Q: What does PBE give for TaNbP2O10 in Pm?
A: The mean distance from the P site to its 5 nearest neighbours is 1.719 Å.